Simulation summary

Q: What does vdW-DF2 give for BuNH2 adsorbed on bare Ru(0001) (coverage 0.99 per nm², intact)?
A: The minimum N-Ru distance between adsorbate N and surface Ru is 2.32 angstrom.